Calculated properties

Compound  System  Method  Remark  Result
SiO2 on Si0.5Ge0.5(001) strained to Si  Si dangling bond (backed by two Si and one Ge, a centre of the Pb family) near the interface, 0.9 Å into the Si0.5Ge0.5 from interface 1, total charge 0, reaction: Si• + HCl → Si-Cl + H  LC-ωPBE + transition-state theory with a kT/h prefactor  one path at one site in one model; a route with other bond changes is lower; the released atom ends up bonded, not free; the products have a lower arrangement; not checked against measurements  common logarithm of the zero-point-corrected back-reaction rate in s⁻¹ at 125 °C 0.7; common logarithm of the zero-point-corrected back-reaction rate in s⁻¹ at 400 °C 5.9
a-In-Ga-O (cation ratio In:Ga = 1:5)  O atom (bonded to 1 In and 2 Ga; 3.12 Å from the defect) at interstitial H (charge +1; as a hydroxyl; nearest metals Ga at 2.3 Å, Ga at 2.5 Å, In at 2.5 Å, Ga at 2.6 Å and Ga at 3.0 Å)  HSE06 on r2SCAN geometries  such values missed their lab check; a learned potential made the glass  C_Q(¹⁷O) -5.23 MHz
adsorbate-free InAs(110)  reaction ZnEt2 → ZnEt* + Et* (dissociative adsorption), in-plane supercell area 1.57 nm²  transition-state theory on ωB97M-V//r2SCAN+rVV10  r2SCAN+rVV10 missed its lab check on barriers  log10 of the surface reaction rate constant in s⁻¹, starting from the adsorbed state, at 100 °C 7.6; log10 of the surface reaction rate constant in s⁻¹, starting from the adsorbed state, at 200 °C 8.6; log10 of the surface reaction rate constant in s⁻¹, starting from the adsorbed state, at 300 °C 9.2; log10 of the surface reaction rate constant in s⁻¹, starting from the adsorbed state, at 400 °C 9.7
amorphous Ga-Zn oxide (Ga:Zn = 2:1)  O atom (neighbours Ga at 1.87 Å (which has 4 O), Ga at 1.87 Å (4 O), Zn at 1.92 Å (4 O); 3.9 Å from the defect) at an O vacancy (charge 0; the missing O was bonded to 3 Ga; nearest metals Ga at 1.4 Å, Ga at 2.2 Å, Ga at 2.8 Å, Zn at 3.3 Å and Ga at 3.3 Å)  DFT-r2SCAN  not checked against measurements; a learned potential made the glass; with the core hole its sign may differ  initial-state O 1s core-level shift (CLS) from the mean O binding energy in the defect-free film 0.63 eV; O 1s binding energy shift in the initial-state approximation, relative to the same atom without the defect 0.86 eV